* Y<sub>4</sub>SeO<sub>2</sub> (R-3m): DFT (r2SCAN) elastic constant C33 162.2 GPa, elastic constant C44 53.59 GPa, Poisson's ratio (Hill average) 0.254, longitudinal speed of sound in a polycrystal 5.409 km/s, transverse speed of sound in a polycrystal 3.107 km/s, elastic Debye temperature 381.1 K
* W<sub>2</sub>VSnS<sub>8</sub> (Imm2): HSE06+D3(BJ) (remark: doubtful: the cells may be in different spin or electronic states, so their differences needn't come from the stated change) net moment 0.1 μB/atom